First-principles data

LaScRhSi₂ [I-4m2] by MACE-MPA-0 (machine-learned potential) => Hill-averaged shear modulus G_H 48.96 GPa, Young's modulus (Voigt–Reuss–Hill average) 127.4 GPa, elastic constant C11 150.8 GPa, elastic constant C12 84.71 GPa, elastic constant C13 80.80 GPa, elastic constant C33 168.6 GPa
Ta₄FePt [P4/mcc] by EAM (force field) => Hill-averaged shear modulus G_H 49.90 GPa, Young's modulus (Voigt–Reuss–Hill average) 135.7 GPa, elastic constant C11 221.4 GPa, elastic constant C12 167.1 GPa, elastic constant C13 120.8 GPa, elastic constant C33 201.6 GPa
SrAg₂SnS₄ [I222] by r2SCAN => Hill-averaged shear modulus G_H 15.35 GPa, Young's modulus (Voigt–Reuss–Hill average) 41.00 GPa, ν_H 0.336, polycrystalline longitudinal sound velocity 3.616 km/s, v_t (polycrystal) 1.797 km/s, Debye temperature from elastic constants 208.1 K
Pt2GeSi2 [P21/m] by PET-MAD-S 1.6 (machine-learned potential) => Hill-averaged shear modulus G_H 53.09 GPa, Young's modulus (Voigt–Reuss–Hill average) 140.1 GPa, ν_H 0.320, polycrystalline longitudinal sound velocity 4.447 km/s, v_t (polycrystal) 2.290 km/s, Debye temperature from elastic constants 296.8 K